Relaxed structures from a DFT study of Ru on Si's site at the Frank partial of interstitial type in Si (Fd-3m)

They can include metastable forms and reference structures, such as a clean host or a free molecule. Learned potentials proposed many of the starting structures, and made any amorphous part.

The defect in the dipole's cell (RuSi623, charge -2), relaxed in r2SCAN:
624
Lattice="20.0514 -20.3168 -0.0005 20.2121 20.3168 -0.0013 0 0 15.3992" pbc="T T T"
Si 25.354 -12.401 0.014
Si 25.373 -10.058 0.044
Si 18.65 -9.756 0.018
Si 14.12 -9.143 0.01
Si 20.9 -9.011 0.032
Si 14.145 -6.755 0.043
Si 23.355 5.902 0.049
Si 25.589 6.775 0.028
Si 18.806 9.021 0.03
Si 21.057 9.768 0.01
Si 14.322 10.063 0.049
Si 14.327 12.41 0.017
Si 27.658 -9.532 0.081
Si 27.658 -7.152 0.086
Si 20.934 -6.66 0.063
Si 29.918 -6.567 0.084
Si 23.215 -5.977 0.074
Si 16.379 -5.888 0.061
Si 29.94 -4.184 0.095
Si 23.277 -3.601 0.102
Si 16.399 -3.51 0.107
Si 25.577 -2.921 0.106
Si 11.808 -2.805 0.118
Si 18.678 -2.735 0.108
Si 25.634 -0.505 0.142
Si 21.065 2.745 0.103
Si 27.973 2.84 0.082
Si 23.347 3.519 0.088
Si 16.465 3.605 0.123
Si 16.505 5.981 0.085
Si 9.779 6.555 0.119
Si 18.786 6.668 0.063
Si 12.045 7.136 0.103
Si 12.041 9.517 0.082
Si 18.737 -0.363 0.17
Si 21.018 0.373 0.159
Si 14.176 2.894 0.154
Si 9.758 4.159 0.169
Si 27.863 0.351 0.254
Si 14.185 0.475 0.269
Si 11.921 -0.293 0.423
Si 8.286 -1.337 1.476
Si 5.997 -1.137 1.606
Si 31.472 1.445 1.564
Si 33.605 -1.096 1.654
Si 5.938 1.124 1.663
Si 33.722 1.167 1.708
Si 22.055 18.349 1.745
Si 19.71 -19.146 1.771
Si 6.388 -4.766 1.844
Si 8.507 -3.631 1.843
Si 35.733 -1.93 1.752
Si 3.825 1.951 1.752
Si 37.771 1.98 1.763
Si 22.123 16.006 1.84
Si 19.903 19.158 1.768
Si 24.109 -16.067 1.876
Si 17.544 -15.992 1.858
Si 19.742 -15.205 1.869
Si 26.441 -13.258 1.938
Si 13.095 -13.164 1.885
Si 19.749 -12.872 1.905
Si 15.272 -12.203 1.902
Si 21.985 -12.147 1.92
Si 15.282 -9.85 1.931
Si 10.816 -9.552 1.898
Si 17.509 -9.004 1.947
Si 10.871 -7.18 1.891
Si 33.302 -4.697 1.883
Si 35.603 -4.237 1.875
Si 31.228 3.726 1.889
Si 6.356 4.734 1.898
Si 33.322 4.838 1.867
Si 28.852 7.236 1.896
Si 22.209 9.027 1.936
Si 28.906 9.606 1.898
Si 24.439 9.883 1.917
Si 17.703 12.157 1.916
Si 24.441 12.242 1.885
Si 19.939 12.883 1.896
Si 26.624 13.224 1.868
Si 13.241 13.286 1.934
Si 19.927 15.216 1.859
Si 28.743 -10.448 2.011
Si 22.014 -9.811 1.954
Si 24.291 -9.185 1.97
Si 30.999 -7.499 2.002
Si 24.323 -6.821 1.997
Si 17.533 -6.644 1.981
Si 26.605 -6.204 2.012
Si 12.987 -6.014 1.971
Si 19.796 -5.876 1.991
Si 26.671 -3.798 2.036
Si 12.981 -3.583 2.032
Si 19.84 -3.513 2.025
Si 22.133 -2.791 2.029
Si 15.242 -2.728 2.039
Si 24.525 2.733 2.005
Si 17.615 2.8 2.048
Si 19.906 3.527 2.023
Si 26.778 3.598 1.992
Si 19.933 5.891 1.989
Si 26.756 6.041 1.953
Si 13.114 6.202 2.032
Si 22.198 6.662 1.969
Si 15.394 6.828 2.007
Si 8.695 7.49 2.029
Si 15.413 9.193 1.974
Si 17.689 9.82 1.952
Si 10.958 10.44 2.007
Si 28.957 -3.169 2.068
Si 22.201 -0.417 2.065
Si 24.501 0.333 2.073
Si 17.591 0.424 2.101
Si 10.794 3.152 2.129
Si 13.076 3.796 2.07
Si 29.112 -0.734 2.186
Si 15.322 -0.336 2.164
Si 10.873 0.715 2.426
Si 8.815 -0.068 3.339
Si 30.965 0.196 3.447
Si 5.013 -1.927 3.554
Si 7.136 1.593 3.585
Si 34.67 1.962 3.639
Si 20.729 -18.347 3.703
Si 32.545 -1.553 3.658
Si 2.854 -1.162 3.66
Si 36.775 -1.141 3.677
Si 2.818 1.152 3.678
Si 36.808 1.175 3.706
Si 18.872 18.359 3.692
Si 20.818 -16.004 3.789
Si 23.038 -15.269 3.804
Si 16.462 -15.215 3.793
Si 23.075 -12.954 3.842
Si 16.43 -12.893 3.824
Si 18.644 -12.092 3.835
Si 11.961 -10.213 3.825
Si 9.716 -6.532 3.805
Si 5.181 -4.216 3.76
Si 9.732 -4.145 3.792
Si 32.255 -3.851 3.827
Si 7.441 3.877 3.82
Si 29.983 4.207 3.816
Si 34.506 4.255 3.786
Si 29.994 6.582 3.816
Si 32.124 7.745 3.81
Si 25.596 9.172 3.845
Si 27.751 10.255 3.821
Si 21.055 12.111 3.824
Si 27.794 12.617 3.8
Si 23.269 12.918 3.807
Si 16.61 12.963 3.838
Si 23.224 15.241 3.77
Si 16.631 15.279 3.799
Si 18.848 16.014 3.78
Si 25.356 -12.398 3.863
Si 25.376 -10.055 3.894
Si 18.654 -9.751 3.868
Si 27.661 -9.526 3.932
Si 14.12 -9.147 3.859
Si 20.904 -9.006 3.882
Si 27.665 -7.144 3.938
Si 14.144 -6.757 3.892
Si 20.937 -6.655 3.913
Si 29.931 -6.57 3.947
Si 23.218 -5.969 3.924
Si 16.379 -5.889 3.91
Si 21.069 2.746 3.946
Si 27.951 2.826 3.92
Si 23.352 3.517 3.925
Si 23.353 5.901 3.893
Si 16.506 5.98 3.934
Si 18.787 6.668 3.912
Si 25.585 6.778 3.872
Si 18.807 9.02 3.878
Si 12.042 9.519 3.929
Si 21.058 9.768 3.859
Si 14.324 10.062 3.895
Si 14.329 12.409 3.857
Si 29.95 -4.179 3.974
Si 23.277 -3.592 3.951
Si 16.4 -3.509 3.955
Si 25.569 -2.887 3.959
Si 11.806 -2.807 3.967
Si 18.682 -2.734 3.953
Si 25.644 -0.465 4.023
Si 18.75 -0.362 4.008
Si 21.038 0.373 3.985
Si 14.176 2.893 4.003
Si 16.465 3.604 3.97
Si 9.757 4.158 4.019
Si 9.779 6.554 3.969
Si 12.045 7.137 3.952
Si 27.952 0.297 4.068
Si 14.184 0.474 4.116
Si 11.92 -0.295 4.271
Si 8.278 -1.338 5.328
Si 5.987 -1.137 5.46
Si 5.93 1.124 5.516
Si 33.674 1.165 5.533
Si 31.387 1.382 5.471
Si 19.732 -19.149 5.638
Si 35.832 -1.939 5.634
Si 33.73 -1.098 5.593
Si 3.814 1.949 5.609
Si 37.802 1.981 5.64
Si 22.05 18.348 5.594
Si 19.896 19.156 5.619
Si 24.107 -16.069 5.727
Si 17.551 -15.991 5.712
Si 19.747 -15.204 5.721
Si 13.078 -13.186 5.736
Si 10.815 -9.559 5.749
Si 10.867 -7.184 5.741
Si 6.386 -4.764 5.696
Si 33.328 -4.727 5.749
Si 35.622 -4.242 5.729
Si 8.505 -3.631 5.694
Si 31.192 3.686 5.728
Si 6.354 4.733 5.748
Si 33.31 4.806 5.721
Si 28.848 7.225 5.747
Si 28.899 9.602 5.748
Si 24.438 12.244 5.737
Si 19.939 12.884 5.746
Si 26.622 13.226 5.721
Si 19.928 15.217 5.709
Si 22.124 16.006 5.69
Si 26.44 -13.259 5.788
Si 19.751 -12.872 5.756
Si 15.262 -12.218 5.752
Si 21.986 -12.147 5.77
Si 15.275 -9.861 5.781
Si 22.014 -9.811 5.804
Si 24.29 -9.186 5.82
Si 17.505 -9.011 5.796
Si 24.319 -6.822 5.847
Si 17.528 -6.649 5.831
Si 12.985 -6.019 5.821
Si 19.792 -5.879 5.841
Si 26.762 3.594 5.841
Si 19.933 5.891 5.838
Si 26.741 6.034 5.8
Si 22.198 6.662 5.817
Si 22.209 9.027 5.786
Si 15.414 9.192 5.822
Si 17.691 9.819 5.801
Si 24.438 9.884 5.768
Si 17.704 12.156 5.765
Si 13.254 13.262 5.789
Si 28.744 -10.449 5.861
Si 31.006 -7.507 5.858
Si 26.599 -6.205 5.864
Si 26.646 -3.795 5.883
Si 12.979 -3.586 5.881
Si 19.834 -3.514 5.874
Si 28.925 -3.155 5.922
Si 22.125 -2.789 5.877
Si 15.241 -2.73 5.887
Si 22.18 -0.412 5.913
Si 24.463 0.341 5.928
Si 17.595 0.423 5.941
Si 24.503 2.739 5.859
Si 17.615 2.799 5.895
Si 19.907 3.526 5.869
Si 13.077 3.795 5.918
Si 13.115 6.201 5.879
Si 15.396 6.827 5.856
Si 8.694 7.489 5.878
Si 10.961 10.433 5.859
Si 15.323 -0.337 6.009
Si 10.795 3.151 5.978
Si 28.872 -0.707 6.16
Si 10.876 0.714 6.273
Si 8.819 -0.068 7.185
Si 30.841 0.073 7.298
Si 5 -1.925 7.408
Si 7.141 1.593 7.43
Si 32.523 -1.578 7.508
Si 2.836 -1.163 7.52
Si 2.814 1.151 7.541
Si 34.619 1.948 7.489
Si 20.725 -18.35 7.576
Si 20.817 -16.006 7.644
Si 16.458 -15.224 7.645
Si 5.178 -4.213 7.611
Si 9.732 -4.145 7.641
Si 36.814 -1.139 7.568
Si 36.775 1.176 7.552
Si 34.499 4.243 7.643
Si 23.221 15.242 7.623
Si 18.853 16.013 7.634
Si 18.9 18.358 7.565
Si 23.037 -15.27 7.655
Si 23.073 -12.956 7.693
Si 16.423 -12.901 7.675
Si 25.354 -12.4 7.714
Si 18.638 -12.098 7.685
Si 11.957 -10.22 7.677
Si 25.374 -10.058 7.743
Si 18.649 -9.757 7.718
Si 14.117 -9.154 7.71
Si 20.898 -9.012 7.731
Si 14.141 -6.762 7.743
Si 9.715 -6.534 7.657
Si 32.251 -3.873 7.674
Si 7.442 3.877 7.668
Si 29.965 4.179 7.667
Si 23.348 5.904 7.746
Si 29.989 6.567 7.668
Si 25.584 6.776 7.725
Si 32.12 7.733 7.664
Si 18.806 9.021 7.73
Si 25.596 9.173 7.696
Si 21.057 9.768 7.709
Si 14.327 10.055 7.747
Si 27.752 10.251 7.675
Si 21.052 12.111 7.676
Si 14.338 12.399 7.715
Si 27.793 12.615 7.651
Si 23.266 12.919 7.659
Si 16.616 12.96 7.691
Si 16.638 15.275 7.657
Si 27.659 -9.53 7.781
Si 27.659 -7.149 7.786
Si 20.929 -6.661 7.763
Si 29.924 -6.571 7.791
Si 23.208 -5.976 7.774
Si 16.376 -5.893 7.76
Si 29.94 -4.175 7.819
Si 23.258 -3.6 7.802
Si 16.396 -3.513 7.804
Si 25.543 -2.894 7.814
Si 11.808 -2.808 7.816
Si 18.675 -2.737 7.803
Si 21.015 0.374 7.834
Si 21.059 2.747 7.797
Si 27.908 2.816 7.786
Si 23.339 3.522 7.78
Si 16.467 3.604 7.82
Si 16.506 5.981 7.784
Si 9.78 6.553 7.818
Si 18.788 6.667 7.762
Si 12.047 7.13 7.801
Si 12.046 9.509 7.777
Si 25.539 -0.471 7.901
Si 18.735 -0.364 7.856
Si 14.178 2.893 7.852
Si 9.757 4.157 7.868
Si 27.8 0.288 8.01
Si 14.188 0.474 7.964
Si 11.924 -0.294 8.12
Si 8.284 -1.338 9.173
Si 5.995 -1.137 9.304
Si 31.324 1.332 9.319
Si 5.944 1.124 9.364
Si 33.617 1.156 9.39
Si 19.687 -19.148 9.498
Si 6.386 -4.764 9.544
Si 8.507 -3.631 9.543
Si 35.797 -1.935 9.494
Si 33.683 -1.106 9.462
Si 3.832 1.95 9.456
Si 37.74 1.972 9.509
Si 22.121 16.007 9.545
Si 22.04 18.351 9.463
Si 19.882 19.156 9.504
Si 24.11 -16.067 9.576
Si 17.54 -15.999 9.568
Si 19.738 -15.21 9.573
Si 26.44 -13.26 9.637
Si 13.07 -13.201 9.59
Si 19.743 -12.878 9.607
Si 15.254 -12.227 9.603
Si 21.98 -12.152 9.62
Si 15.27 -9.868 9.633
Si 10.813 -9.564 9.602
Si 17.499 -9.017 9.647
Si 10.865 -7.187 9.592
Si 33.326 -4.732 9.604
Si 35.617 -4.242 9.579
Si 31.177 3.648 9.574
Si 6.357 4.732 9.597
Si 33.293 4.788 9.573
Si 28.852 7.208 9.61
Si 22.208 9.026 9.637
Si 28.9 9.589 9.601
Si 24.438 9.882 9.619
Si 17.702 12.158 9.623
Si 24.439 12.242 9.586
Si 19.938 12.885 9.6
Si 26.621 13.226 9.57
Si 13.253 13.258 9.64
Si 19.926 15.218 9.567
Si 28.743 -10.453 9.709
Si 22.007 -9.817 9.653
Si 24.284 -9.193 9.67
Si 31.007 -7.523 9.695
Si 24.309 -6.831 9.696
Si 17.523 -6.654 9.681
Si 26.589 -6.217 9.713
Si 12.985 -6.022 9.672
Si 19.785 -5.884 9.691
Si 26.629 -3.811 9.73
Si 12.979 -3.588 9.732
Si 19.823 -3.52 9.725
Si 22.11 -2.795 9.73
Si 15.241 -2.731 9.738
Si 24.485 2.738 9.715
Si 17.614 2.799 9.747
Si 19.905 3.525 9.724
Si 26.744 3.594 9.707
Si 19.932 5.891 9.69
Si 26.735 6.033 9.657
Si 13.116 6.201 9.731
Si 22.197 6.662 9.67
Si 15.396 6.828 9.708
Si 8.694 7.486 9.727
Si 15.414 9.194 9.678
Si 17.69 9.82 9.654
Si 10.962 10.422 9.701
Si 28.906 -3.175 9.766
Si 22.132 -0.417 9.772
Si 24.39 0.341 9.795
Si 17.594 0.422 9.797
Si 10.796 3.151 9.828
Si 13.078 3.795 9.769
Si 15.323 -0.338 9.861
Si 28.818 -0.734 10.004
Si 10.878 0.714 10.123
Si 8.821 -0.071 11.035
Si 30.75 0.072 11.213
Si 5.018 -1.927 11.254
Si 7.147 1.593 11.283
Si 20.737 -18.348 11.407
Si 32.464 -1.564 11.383
Si 2.86 -1.162 11.365
Si 2.825 1.151 11.379
Si 36.692 1.171 11.425
Si 34.511 1.922 11.385
Si 18.838 18.364 11.435
Si 20.819 -16.005 11.491
Si 23.038 -15.27 11.504
Si 16.44 -15.233 11.494
Si 23.072 -12.957 11.541
Si 16.414 -12.909 11.526
Si 18.63 -12.104 11.535
Si 11.958 -10.223 11.53
Si 9.716 -6.532 11.506
Si 5.181 -4.216 11.461
Si 9.734 -4.144 11.491
Si 32.246 -3.87 11.521
Si 36.728 -1.144 11.458
Si 7.443 3.877 11.519
Si 29.976 4.144 11.531
Si 34.478 4.226 11.498
Si 30.001 6.541 11.527
Si 32.117 7.731 11.518
Si 25.596 9.172 11.548
Si 27.751 10.253 11.522
Si 21.055 12.11 11.526
Si 27.795 12.617 11.498
Si 23.269 12.917 11.508
Si 16.607 12.966 11.545
Si 23.224 15.24 11.472
Si 16.626 15.282 11.515
Si 18.841 16.017 11.488
Si 25.352 -12.404 11.562
Si 25.37 -10.063 11.592
Si 18.644 -9.762 11.568
Si 27.655 -9.538 11.629
Si 14.116 -9.153 11.561
Si 20.893 -9.018 11.581
Si 27.655 -7.161 11.632
Si 14.141 -6.762 11.594
Si 20.923 -6.667 11.613
Si 29.926 -6.607 11.624
Si 23.201 -5.985 11.624
Si 16.376 -5.893 11.611
Si 29.944 -4.231 11.634
Si 27.908 2.791 11.634
Si 23.34 3.521 11.641
Si 23.349 5.904 11.6
Si 16.506 5.98 11.635
Si 18.788 6.667 11.613
Si 25.583 6.778 11.582
Si 18.807 9.019 11.581
Si 12.043 9.515 11.631
Si 21.057 9.767 11.561
Si 14.323 10.064 11.602
Si 14.327 12.413 11.578
Si 23.248 -3.611 11.652
Si 16.396 -3.513 11.657
Si 25.53 -2.91 11.662
Si 11.808 -2.807 11.667
Si 18.675 -2.737 11.658
Si 25.492 -0.492 11.736
Si 18.732 -0.365 11.718
Si 21.009 0.373 11.704
Si 21.059 2.747 11.654
Si 14.177 2.893 11.703
Si 16.466 3.603 11.672
Si 9.759 4.159 11.718
Si 9.78 6.554 11.668
Si 12.047 7.135 11.652
Si 27.732 0.251 11.828
Si 14.188 0.474 11.816
Si 11.923 -0.294 11.971
Si 8.288 -1.338 13.025
Si 5.999 -1.137 13.156
Si 5.941 1.124 13.213
Si 19.714 -19.148 13.323
Si 33.455 1.141 13.281
Si 3.828 1.951 13.303
Si 37.776 1.977 13.319
Si 22.057 18.347 13.297
Si 19.905 19.156 13.328
Si 24.11 -16.067 13.426
Si 17.543 -15.997 13.41
Si 19.74 -15.207 13.419
Si 13.07 -13.202 13.442
Si 10.869 -7.183 13.441
Si 6.389 -4.766 13.394
Si 35.595 -4.233 13.434
Si 8.508 -3.632 13.393
Si 35.661 -1.918 13.383
Si 33.502 -1.116 13.417
Si 31.117 1.219 13.427
Si 31.177 3.596 13.448
Si 6.357 4.733 13.447
Si 33.273 4.785 13.423
Si 28.852 7.222 13.448
Si 28.902 9.596 13.444
Si 24.441 12.243 13.436
Si 19.938 12.883 13.447
Si 26.624 13.224 13.42
Si 19.926 15.216 13.412
Si 22.122 16.005 13.391
Si 26.44 -13.259 13.487
Si 19.745 -12.876 13.454
Si 15.251 -12.224 13.453
Si 21.981 -12.152 13.469
Si 15.272 -9.865 13.483
Si 22.008 -9.817 13.503
Si 10.813 -9.557 13.45
Si 24.284 -9.195 13.519
Si 17.501 -9.014 13.497
Si 24.31 -6.834 13.543
Si 17.526 -6.652 13.532
Si 12.985 -6.017 13.522
Si 19.789 -5.882 13.543
Si 33.298 -4.693 13.479
Si 28.932 -3.213 13.544
Si 19.933 5.891 13.541
Si 26.749 6.033 13.505
Si 22.198 6.662 13.523
Si 22.209 9.026 13.488
Si 15.413 9.193 13.526
Si 17.69 9.82 13.503
Si 24.439 9.883 13.47
Si 17.702 12.157 13.469
Si 13.237 13.288 13.501
Si 28.742 -10.452 13.56
Si 30.998 -7.512 13.556
Si 26.591 -6.225 13.559
Si 26.644 -3.823 13.564
Si 12.98 -3.585 13.582
Si 19.83 -3.519 13.578
Si 22.12 -2.795 13.586
Si 15.241 -2.729 13.59
Si 28.954 -0.79 13.625
Si 22.152 -0.418 13.638
Si 24.502 2.735 13.569
Si 17.613 2.799 13.599
Si 19.904 3.526 13.577
Si 26.765 3.593 13.557
Si 13.077 3.796 13.619
Si 13.115 6.202 13.581
Si 15.395 6.828 13.557
Si 8.694 7.487 13.578
Si 10.958 10.431 13.557
Si 15.321 -0.336 13.714
Si 24.419 0.339 13.652
Si 17.59 0.423 13.653
Si 10.796 3.152 13.678
Si 10.877 0.716 13.973
Si 8.821 -0.068 14.886
Si 5.016 -1.927 15.103
Si 7.143 1.593 15.132
Si 34.595 1.938 15.15
Si 2.857 -1.162 15.21
Si 36.783 -1.142 15.249
Si 2.821 1.152 15.227
Si 36.754 1.173 15.225
Si 20.733 -18.346 15.251
Si 20.818 -16.004 15.339
Si 16.448 -15.225 15.338
Si 5.181 -4.216 15.309
Si 9.735 -4.145 15.341
Si 32.065 -1.361 15.283
Si 34.493 4.235 15.33
Si 27.798 12.614 15.348
Si 23.224 15.24 15.32
Si 18.843 16.012 15.332
Si 18.877 18.356 15.251
Si 23.037 -15.269 15.353
Si 23.073 -12.955 15.391
Si 16.423 -12.901 15.371
Si 18.637 -12.098 15.383
Si 11.965 -10.208 15.376
Si 9.717 -6.532 15.356
Si 32.228 -3.738 15.382
Ru 30.169 0.225 15.361
Si 7.442 3.877 15.369
Si 30.001 4.225 15.373
Si 30.007 6.591 15.368
Si 32.124 7.755 15.365
Si 25.601 9.17 15.396
Si 27.755 10.251 15.37
Si 21.054 12.11 15.374
Si 23.269 12.917 15.357
Si 16.608 12.965 15.39
Si 16.625 15.28 15.354
